PtAs2(100)/Sr2Nb2O7(010) junction / r2SCAN+rVV10 / work of separation 0.364 J m-2 / shortest interfacial contact distance 1.90 Å / interface dipole 1.13 eV
Sr2Nb2O7(010)/Si(100) junction, coincidence cell 4 / r2SCAN+rVV10 / work of separation 1.10 J m-2 / shortest interfacial contact distance 1.68 Å / interface dipole -1.18 eV
Al(100)/MoGe2(100) junction / r2SCAN+rVV10 / work of separation 2.30 J m-2 / shortest interfacial contact distance 2.40 Å / contact potential difference (CPD) -0.574 eV
Ta3Al2C(100)/RbNdS2(0001) junction / r2SCAN+rVV10 (remark: this method failed a lab check: work of separation) / work of separation 0.554 J m-2
Im-3m K(100) on Pmc21 InGaN2(010) [wurtzite (10-10)] / r2SCAN+rVV10 (remark: this method failed a lab check: work of separation) / work of separation 1.14 J m-2
cubic CdS(110)/Ba3P2O8(01-15) junction / r2SCAN+rVV10 / work of separation 0.547 J m-2 / shortest interfacial contact distance 2.27 Å / interface dipole 0.959 eV
P-43m Cu3NbS4(110) on F-43m CdTe(110) / r2SCAN+rVV10 / work of separation 0.500 J m-2 / shortest interfacial contact distance 2.48 Å / interface dipole 0.436 eV
Zr5Al3C(10-11)/Au(111) junction, coincidence cell 4 / r2SCAN+rVV10 / work of separation 3.57 J m-2 / shortest interfacial contact distance 2.15 Å / contact potential difference (CPD) -1.52 eV
Cu(111) in contact with ZrO2(110) (polar orthorhombic hafnia type) / r2SCAN+rVV10 (remark: this method failed a lab check: a work of adhesion's change between two substrates) / work of separation 1.31 J m-2 / effective work of adhesion min(W_sep, 2γ_metal) 1.31 J m-2 / angle of contact 107 degrees [experimental value: Cu on ZrO2: work of adhesion 0.65 J/m² (liquid metal)]
Pm-3m YbHg(110) on Ia-3 Tm2O3(110) / r2SCAN+rVV10 (remark: this method failed a lab check: work of separation) / work of separation 1.84 J m-2
I-42d AgInSe2(110) on Fm-3m PbSe(110) / r2SCAN+rVV10 / work of separation 0.785 J m-2 / shortest interfacial contact distance 2.61 Å / interface dipole 0.636 eV
C2/m SrBi2O4(100) on R-3c NdAlO3(10-14), fit 2 / r2SCAN+rVV10 / work of separation 0.442 J m-2 / shortest interfacial contact distance 2.52 Å / interface dipole -0.900 eV
TiC(100)/LaTaO4(001) junction / r2SCAN+rVV10 (remark: this method failed a lab check: work of separation) / work of separation 0.757 J m-2
BaSe(100)/ZnTe(110) junction / r2SCAN+rVV10 / work of separation 0.296 J m-2 / shortest interfacial contact distance 2.47 Å / interface dipole -1.31 eV
Ta2C(0001)/CaMg2N2(0001) junction, coincidence cell 2 / r2SCAN+rVV10 (remark: this method failed a lab check: work of separation) / work of separation 1.59 J m-2
NaInSe2(10-14)/Zn2SnO4(010) [spinel (110)] junction / r2SCAN+rVV10 / work of separation 1.41 J m-2 / shortest interfacial contact distance 2.16 Å / interface dipole -0.660 eV
SrTiO3(110)/InGaP2(100) [zincblende (110)] junction / r2SCAN+rVV10 / work of separation 1.24 J m-2 / shortest interfacial contact distance 1.97 Å / interface dipole -1.87 eV
TiN(100)/TiAlN2(110) [rock salt (100)] junction, coincidence cell 2 / r2SCAN+rVV10 / work of separation 3.47 J m-2 / shortest interfacial contact distance 1.98 Å / contact potential difference (CPD) 0.334 eV
bilayer Pb2Bi2S5 / r2SCAN+rVV10 (remark: this method failed a lab check: work of separation) / work of separation 0.283 J m-2
bilayer GeP / r2SCAN+rVV10 / work of separation 0.284 J m-2 / shear stiffness K_s 32.5 GPa/nm / vertical distance between the layers' facing surface atoms 1.83 Å
Pd(100)/TiO2(112) [I41/amd] junction / r2SCAN+rVV10 (remark: this method failed a lab check: work of separation) / work of separation 1.03 J m-2
SrMg(110)/La2Hf2O7(110) junction / r2SCAN+rVV10 (remark: this method failed a lab check: work of separation) / work of separation 0.976 J m-2
RuO2(110)/TiC(100) junction / r2SCAN+rVV10 / work of separation 2.70 J m-2 / shortest interfacial contact distance 1.41 Å / contact potential difference (CPD) 0.912 eV
Sr2GeSe4(010)/BaSnO3(110) junction / r2SCAN+rVV10 / work of separation 1.10 J m-2 / shortest interfacial contact distance 2.44 Å / interface dipole -0.228 eV
MoB2(10-14)/MoSi2(110) junction / r2SCAN+rVV10 / work of separation 3.28 J m-2 / shortest interfacial contact distance 2.11 Å / contact potential difference (CPD) 0.641 eV
Ga2Te5(100)/CaMg2Sb2(0001) junction / r2SCAN+rVV10 / work of separation 0.346 J m-2 / shortest interfacial contact distance 2.89 Å / interface dipole 0.539 eV
Ba3P14(010)/TiS3(001) junction / r2SCAN+rVV10 / work of separation 0.232 J m-2 / shortest interfacial contact distance 3.32 Å / interface dipole 0.515 eV
I4/mcm Ni2B(110) on P21/m Ir4Si5(001) / r2SCAN+rVV10 / work of separation 4.72 J m-2 / shortest interfacial contact distance 2.18 Å / contact potential difference (CPD) 0.448 eV
AlInP2(100) [zincblende (110)]/CuInSe2(110) junction / r2SCAN+rVV10 / work of separation 1.61 J m-2 / shortest interfacial contact distance 2.24 Å / interface dipole 0.0733 eV
trigonal La2O3(01-11)/Sm2O2S(0001) junction, coincidence cell 2 / r2SCAN+rVV10 / work of separation 1.61 J m-2 / shortest interfacial contact distance 2.33 Å / interface dipole -0.776 eV
Ba2ZnAs2(110)/CuGaS2(101) junction / r2SCAN+rVV10 / work of separation 0.854 J m-2 / shortest interfacial contact distance 2.32 Å / interface dipole -1.83 eV
tetragonal HfO2(100)/SrZrN2(10-14) junction / r2SCAN+rVV10 / work of separation 2.03 J m-2 / shortest interfacial contact distance 2.15 Å / interface dipole 1.33 eV